Computed values

AlLiSi (space group P4/nmm), neutral Si_{Al}, 24-atom supercell, referenced to the pure elements
functional: SevenNet-l3i5 (machine-learned potential)
defect formation energy: 0.7 eV

AuIn (space group P4/mmm), (110) surface, 5.3 Å film
functional: r²SCAN
remark: doubtful: it includes the strain energy of another functional's geometry
surface energy: 0.5 J/m²

tetragonal rutile VO2, (001) surface plane, t_film = 7.0 Å
functional: PBE+U
remark: doubtful: it includes the strain energy of another functional's geometry
surface energy: 1.1 J/m²

PdCoFe2 (space group P4/mmm), Cu_{Co}, with 12.5% copper
functional: PBE
density of states within about 0.4 eV of the Fermi level: 0.806 states/eV per atom
spin polarisation near the Fermi level: -59.57 %
net spin moment of the cell: 60.27 μB
largest spin moment on one atom: 2.880 μB

AgSrAs (space group P63/mmc), (11-20) surface plane, t_film = 4.4 Å
functional: r²SCAN
calculated smallest direct gap: 0.816 eV

NiPtGeSi (space group Pmn21), (100) surface plane, t_film = 7.0 Å
functional: r²SCAN
remark: doubtful: it includes the strain energy of another functional's geometry
surface energy: 1.5 J/m²

BiInIr (space group F-43m)
functional: r²SCAN
density of states within about 0.2 eV of the Fermi level: 0.449 states/eV per atom
mean Fermi velocity: 7.194 10⁵ m/s

Ag3AsS3 (space group R3c)
functional: PBEsol
lattice constant a: 10.63 Å
lattice constant c: 8.778 Å
measured: a = 10.816, c = 8.695 Å (proustite)